Simulation summary

gaseous Ru(allyl)(CO)3⁻ (singlet, anion of: (allyl)tricarbonylruthenium) was studied in ωB97X-D3(BJ), where its shortest distance from the central ruthenium atom to a ligand carbon atom equals 1.887 angstrom, its longest centre–ligand distance r$_{max}$(Ru–C) equals 2.203 angstrom, its min ∠C-Ru-C equals 93 °, its maximum C-Ru-C angle equals 107 °, its smallest C-Ru-allyl angle equals 109 degrees and its largest C-Ru-allyl angle equals 119 degrees.